{"compound": "RuCo6", "space_group": "C2/m", "system": "+0.5% biaxial strain in the (100) plane", "method": "PBEsol", "mean density of states in a window of roughly ±0.2 eV centred on E_F [states/eV per atom]": 1.458, "spin polarization near the Fermi level [%]": -28.46, "largest local magnetic moment (spin contribution) [μ_B]": 1.700, "E_strain [meV/atom]": 0.573, "average in-plane stress (σ_xx + σ_yy)/2 (tensile > 0) [GPa]": 1.618}
{"compound": "Fe6Al2PN", "space_group": "C2/m", "method": "r²SCAN", "mean density of states in a window of roughly ±0.2 eV centred on E_F [states/eV per atom]": 0.608, "spin polarization near the Fermi level [%]": -29.99, "largest local magnetic moment (spin contribution) [μ_B]": 2.601}
{"compound": "Hf4AlC2Se", "space_group": "P-6m2", "system": "+1.5% biaxial strain in the (0001) plane, other dimensions held", "method": "optB88-vdW", "mean density of states in a window of roughly ±0.2 eV centred on E_F [states/eV per atom]": 0.201}
{"compound": "Fe4PdAl5", "space_group": "P4/mmm", "method": "WC", "mean density of states in a window of roughly ±0.2 eV centred on E_F [states/eV per atom]": 0.856, "spin polarization near the Fermi level [%]": -57.61, "largest local magnetic moment (spin contribution) [μ_B]": 0.755}
{"compound": "VRh", "space_group": "P4/mmm", "system": "+2.25% shear deformation between [110] and [001]", "method": "r²SCAN+SOC", "mean density of states in a window of roughly ±0.2 eV centred on E_F [states/eV per atom]": 1.041, "avg. Fermi velocity v_F [10⁵ m/s]": 4.508, "E_strain [meV/atom]": 2.754, "tangential stress [GPa]": 2.844}
{"compound": "NiAs-type niobium monosulfide", "system": "uniaxially strained by +1.5% along [1-100]", "method": "LAK", "mean density of states in a window of roughly ±0.2 eV centred on E_F [states/eV per atom]": 0.643, "avg. Fermi velocity v_F [10⁵ m/s]": 5.558}
{"compound": "Mn3Fe2Pt", "space_group": "P3m1", "method": "WC", "remark": "not the ground state", "mean density of states in a window of roughly ±0.2 eV centred on E_F [states/eV per atom]": 1.493, "spin polarization near the Fermi level [%]": -9.24, "largest local magnetic moment (spin contribution) [μ_B]": 3.238}
{"compound": "Fe3CuSi4", "space_group": "R3", "method": "HSE06", "mean density of states in a window of roughly ±0.2 eV centred on E_F [states/eV per atom]": 0.132, "spin polarization near the Fermi level [%]": 94.76, "largest local magnetic moment (spin contribution) [μ_B]": 1.248}
{"compound": "TaCo3Si5", "space_group": "Imm2", "method": "PBEsol", "mean density of states in a window of roughly ±0.2 eV centred on E_F [states/eV per atom]": 0.404}
{"compound": "AgAu2CoIn2", "space_group": "P3m1", "method": "PBEsol", "mean density of states in a window of roughly ±0.2 eV centred on E_F [states/eV per atom]": 0.566}
{"compound": "titanium ditelluride", "space_group": "P6_3mc", "system": "at the lattice parameters of ZrTe2", "method": "r²SCAN+D3(BJ)", "remark": "doubtful: the average over energy may be far from the value at the Fermi level itself, and can even change the other way", "mean density of states in a window of roughly ±0.2 eV centred on E_F [states/eV per atom]": 0.488}
{"compound": "FePt3Cu2", "space_group": "P4/mmm", "method": "r²SCAN", "mean density of states in a window of roughly ±0.2 eV centred on E_F [states/eV per atom]": 0.417, "spin polarization near the Fermi level [%]": -43.52, "largest local magnetic moment (spin contribution) [μ_B]": 3.481}